Computed values

Formula	Case	Method	Remark	Result
CaTiO<sub>3</sub> in its perovskite form	coherent (001) epitaxy on SrVO<sub>3</sub>, no misfit relaxation, film symmetry P21/m	r2SCAN+rVV10	not checked against measurements	⟨Ca–X⟩ bond length 2.467 Å; minimum Ca bond distance d<sub>min</sub> 2.333 Å; effective coordination number of Ca 7.7; largest Ca displacement magnitude u<sub>max</sub> from ideal positions 0.23 Å; ⟨Ti–X⟩ bond length 1.956 Å; minimum Ti bond distance d<sub>min</sub> 1.951 Å
SrTiO<sub>3</sub> (perovskite, 8 f.u. cell, 6 Ca in place of Sr)	one quasirandom arrangement, vanishing stress tensor, sp. gr. P42mc	r2SCAN+rVV10	not checked against measurements	⟨Ca–X⟩ bond length 2.489 Å; minimum Ca bond distance d<sub>min</sub> 2.320 Å; effective coordination number of Ca 7.9; largest Ca displacement magnitude u<sub>max</sub> from ideal positions 0.44 Å; ⟨Sr–X⟩ bond length 2.659 Å; minimum Sr bond distance d<sub>min</sub> 2.563 Å
perovskite-type CaTiO<sub>3</sub> in which scandium replaces 1 of the titanium atoms and fluorine replaces 1 of the oxygen atoms in 8 formula units	space group P1, fully optimized lattice, most stable atomic arrangement found	r2SCAN+rVV10	not checked against measurements	⟨Ca–X⟩ bond length 2.453 Å; minimum Ca bond distance d<sub>min</sub> 2.282 Å; effective coordination number of Ca 7.4; largest Ca displacement magnitude u<sub>max</sub> from ideal positions 0.34 Å; ⟨Ti–X⟩ bond length 1.951 Å; minimum Ti bond distance d<sub>min</sub> 1.800 Å
CaHfO<sub>3</sub> in its perovskite form	(110) epitaxial film at a biaxial misfit strain of 0%, P-1 phase	r2SCAN+rVV10	not checked against measurements	⟨Ca–X⟩ bond length 2.441 Å; minimum Ca bond distance d<sub>min</sub> 2.325 Å; effective coordination number of Ca 6.4; largest Ca displacement magnitude u<sub>max</sub> from ideal positions 0.28 Å; ⟨Hf–X⟩ bond length 2.078 Å; minimum Hf bond distance d<sub>min</sub> 2.073 Å